First-principles data

rev-vdW-DF2 run on O2 adsorbed on Ir(111) precovered with 2.9 CH2CHCH2 per nm², 1.03 nm² cell finished: nearest-neighbour O_ads–Ir_surf distance = 1.98 angstrom, d(O–O) in the adsorbate = 1.44 angstrom